Crystal, Space group, Case, Method, Remark, Result, experiment
SiGe, #156, -, PET-OMat-S (machine-learned potential), -, "c44 47.35 GPa; Poisson's ratio (Voigt–Reuss–Hill average) 0.206; Vickers hardness (empirical model) 8.020 GPa; isotropic aggregate VP 6.138 km/s; speed of sound (shear waves, polycrystal) 3.734 km/s; elastic-constant Debye temperature TD 438.6 K", -
Ti4CoAg3, P4/mmm, -, PET-OMat-S (machine-learned potential), -, "c44 48.04 GPa; Poisson's ratio (Voigt–Reuss–Hill average) 0.375; isotropic aggregate VP 4.553 km/s; speed of sound (shear waves, polycrystal) 2.038 km/s; elastic-constant Debye temperature TD 270.5 K", -
Mg2CuScS4, I-42m, -, MACE-MPA-0 (machine-learned potential), -, "c44 24.43 GPa; Poisson's ratio (Voigt–Reuss–Hill average) 0.371; isotropic aggregate VP 5.532 km/s; speed of sound (shear waves, polycrystal) 2.502 km/s; elastic-constant Debye temperature TD 298.2 K", -
Mg2LuTaO6, #146, -, MACE-MPA-0 (machine-learned potential), -, "c44 84.41 GPa; Poisson's ratio (Voigt–Reuss–Hill average) 0.268; isotropic aggregate VP 6.085 km/s; speed of sound (shear waves, polycrystal) 3.424 km/s; elastic-constant Debye temperature TD 498.8 K", -
Ga2In5As2Sb5, #160, -, PET-OMat-S (machine-learned potential), -, "c44 18.45 GPa; Poisson's ratio (Voigt–Reuss–Hill average) 0.282; Vickers hardness (empirical model) 3.122 GPa; isotropic aggregate VP 3.573 km/s; speed of sound (shear waves, polycrystal) 1.967 km/s; elastic-constant Debye temperature TD 204.2 K", -
ErCu2As2, #164, -, MACE-MPA-0 (machine-learned potential), -, "c44 18.65 GPa; Poisson's ratio (Voigt–Reuss–Hill average) 0.351; isotropic aggregate VP 4.197 km/s; speed of sound (shear waves, polycrystal) 2.009 km/s; elastic-constant Debye temperature TD 254.4 K", -
Ti5WCo4, P4/mmm, -, EAM (force field), -, "c44 90.44 GPa; Poisson's ratio (Voigt–Reuss–Hill average) 0.352; isotropic aggregate VP 5.268 km/s; speed of sound (shear waves, polycrystal) 2.520 km/s; elastic-constant Debye temperature TD 343.8 K", -
TiZr8, P6/mmm, -, MACE-MPA-0 (machine-learned potential), -, "c44 28.51 GPa; Poisson's ratio (Voigt–Reuss–Hill average) 0.325; isotropic aggregate VP 4.669 km/s; speed of sound (shear waves, polycrystal) 2.378 km/s; elastic-constant Debye temperature TD 281.4 K", -
Sc2Cu2GeSiSb2, #115, -, PET-OMat-S (machine-learned potential), -, "c44 50.39 GPa; Poisson's ratio (Voigt–Reuss–Hill average) 0.275; isotropic aggregate VP 4.747 km/s; speed of sound (shear waves, polycrystal) 2.645 km/s; elastic-constant Debye temperature TD 331.0 K", -
Cd7BeSeTe7, #160, -, SevenNet-0 (machine-learned potential), -, "c44 9.09 GPa; Poisson's ratio (Voigt–Reuss–Hill average) 0.377; isotropic aggregate VP 2.964 km/s; speed of sound (shear waves, polycrystal) 1.316 km/s; elastic-constant Debye temperature TD 137.0 K", -
Cd3SnSe2Te2, #160, -, PET-MAD-S 1.6 (machine-learned potential), -, "c44 24.16 GPa; Poisson's ratio (Voigt–Reuss–Hill average) 0.309; isotropic aggregate VP 3.505 km/s; speed of sound (shear waves, polycrystal) 1.843 km/s; elastic-constant Debye temperature TD 205.8 K", -
InGa2BP4, #160, -, PET-OMat-S (machine-learned potential), -, "c44 40.59 GPa; Poisson's ratio (Voigt–Reuss–Hill average) 0.265; Vickers hardness (empirical model) 6.604 GPa; isotropic aggregate VP 5.782 km/s; speed of sound (shear waves, polycrystal) 3.271 km/s; elastic-constant Debye temperature TD 400.7 K", -
In4Al3Sb7, R3m, R3m order with 29% unlike pairs, PET-OMat-S (machine-learned potential), -, "c44 18.08 GPa; Poisson's ratio (Voigt–Reuss–Hill average) 0.286; Vickers hardness (empirical model) 3.110 GPa; isotropic aggregate VP 3.746 km/s; speed of sound (shear waves, polycrystal) 2.050 km/s; elastic-constant Debye temperature TD 210.7 K", -
Sn2TiO4, #135, -, MACE-MPA-0 (machine-learned potential), doubtful: the cell is unstable against strain in DFT, c44 19.36 GPa; Poisson's ratio (Voigt–Reuss–Hill average) 0.402, -
MgCd2Sn2Se5, #160, R3m order with 30% unlike pairs, PET-OMAD-S (machine-learned potential), -, "c44 31.10 GPa; Γ-point frequency of the computational cell's topmost phonon branch 241.7 cm⁻¹; energy relative to the R3m ordering with 20% unlike pairs -0.190 meV per atom; Poisson's ratio (Voigt–Reuss–Hill average) 0.316; isotropic aggregate VP 3.828 km/s; speed of sound (shear waves, polycrystal) 1.987 km/s", -
ZrSi5N8, #82, -, GFN1-xTB (tight binding), doubtful: the cell is unstable against strain in DFT, "c44 74.92 GPa; Poisson's ratio (Voigt–Reuss–Hill average) 0.361; isotropic aggregate VP 8.598 km/s; speed of sound (shear waves, polycrystal) 4.006 km/s; elastic-constant Debye temperature TD 603.4 K", -
In2PAs, #123, -, GFN1-xTB (tight binding), -, c44 10.72 GPa; Poisson's ratio (Voigt–Reuss–Hill average) 0.319, -
Nb3Ru4Cu, I4/mmm, -, PET-OMat-S (machine-learned potential), -, "c44 87.94 GPa; Poisson's ratio (Voigt–Reuss–Hill average) 0.344; isotropic aggregate VP 5.612 km/s; speed of sound (shear waves, polycrystal) 2.739 km/s; elastic-constant Debye temperature TD 368.4 K", -
Co2PdFe9, #123, -, SevenNet-0 (machine-learned potential), -, "c44 69.84 GPa; Poisson's ratio (Voigt–Reuss–Hill average) 0.431; isotropic aggregate VP 5.859 km/s; speed of sound (shear waves, polycrystal) 2.033 km/s; elastic-constant Debye temperature TD 300.0 K", -
Au7Ni2, #162, -, SevenNet-l3i5 (machine-learned potential), -, "c44 1.18 GPa; Poisson's ratio (Voigt–Reuss–Hill average) 0.461; isotropic aggregate VP 2.760 km/s; speed of sound (shear waves, polycrystal) 0.741 km/s; elastic-constant Debye temperature TD 97.96 K", -
Ta2Sn, #194, -, SevenNet-0 (machine-learned potential), -, c44 7.57 GPa; Poisson's ratio (Voigt–Reuss–Hill average) 0.441, -
Co2Ni, #164, -, EAM (force field), -, "c44 59.78 GPa; Poisson's ratio (Voigt–Reuss–Hill average) 0.328; isotropic aggregate VP 5.544 km/s; speed of sound (shear waves, polycrystal) 2.807 km/s; elastic-constant Debye temperature TD 420.2 K", -
WRu2Zn, #123, -, PET-OMat-S (machine-learned potential), -, "c44 104.6 GPa; Poisson's ratio (Voigt–Reuss–Hill average) 0.320; isotropic aggregate VP 5.102 km/s; speed of sound (shear waves, polycrystal) 2.624 km/s; elastic-constant Debye temperature TD 359.2 K", -
TaMn3Pd12, #123, -, SevenNet-0 (machine-learned potential), -, "c44 59.05 GPa; Poisson's ratio (Voigt–Reuss–Hill average) 0.356; isotropic aggregate VP 4.035 km/s; speed of sound (shear waves, polycrystal) 1.910 km/s; elastic-constant Debye temperature TD 257.0 K", -
Co4Cu5, #139, -, MACE-MPA-0 (machine-learned potential), -, "c44 101.2 GPa; Poisson's ratio (Voigt–Reuss–Hill average) 0.310; isotropic aggregate VP 5.222 km/s; speed of sound (shear waves, polycrystal) 2.743 km/s; elastic-constant Debye temperature TD 404.6 K", -
SrAl2SnO6, #123, -, rigid-ion Morse (force field), -, c44 109.4 GPa; Poisson's ratio (Voigt–Reuss–Hill average) 0.335, -
ScAg2Zn, #225, -, PBEsol, -, c44 46.50 GPa; Poisson's ratio (Voigt–Reuss–Hill average) 0.392, -
Sc2SbSe, #166, on the lattice of Sc2SbTe, MACE-MPA-0 (machine-learned potential), -, "c44 32.66 GPa; Poisson's ratio (Voigt–Reuss–Hill average) 0.205; isotropic aggregate VP 4.051 km/s; speed of sound (shear waves, polycrystal) 2.468 km/s; elastic-constant Debye temperature TD 274.8 K", -
CaRhFeGe2, I-4m2, -, PET-OMat-S (machine-learned potential), -, "c44 51.34 GPa; Poisson's ratio (Voigt–Reuss–Hill average) 0.285; isotropic aggregate VP 5.166 km/s; speed of sound (shear waves, polycrystal) 2.831 km/s; elastic-constant Debye temperature TD 362.0 K", -
Sc2PdNi3Al2, P3m1, -, PET-OMat-S (machine-learned potential), -, "c44 43.99 GPa; Poisson's ratio (Voigt–Reuss–Hill average) 0.324; isotropic aggregate VP 5.578 km/s; speed of sound (shear waves, polycrystal) 2.846 km/s; elastic-constant Debye temperature TD 382.6 K", -
InP, P63/mmc, -, SevenNet-l3i5 (machine-learned potential), -, "c44 7.77 GPa; Poisson's ratio (Voigt–Reuss–Hill average) 0.405; isotropic aggregate VP 3.929 km/s; speed of sound (shear waves, polycrystal) 1.570 km/s; elastic-constant Debye temperature TD 189.7 K", "InP (F-43m): transverse speed of sound 3.1 km/s, Debye temperature 321 K; InP (zincblende, F-43m): Poisson's ratio 0.369 (single crystal, 300 K, stress and transverse strain within {111} plane, from measured elastic constants, ultrasonic wave velocities), longitudinal speed of sound 5.13 km/s (300 K)"
CdAuSb, #186, -, MACE-MPA-0 (machine-learned potential), -, "c44 13.95 GPa; Poisson's ratio (Voigt–Reuss–Hill average) 0.422; isotropic aggregate VP 2.689 km/s; speed of sound (shear waves, polycrystal) 0.988 km/s; elastic-constant Debye temperature TD 115.0 K", -